| Crystal | Space group | Theory | Remark | Energy of mixing from Pd8Sn3 and Cu8Sn3 in the C2/m structure [meV/atom] |
|---|---|---|---|---|
| Cu3Pd5Sn3 | Cm | DFT-PBEsol | doubtful: the cell and its end members may not have kept one structure | -47.40 |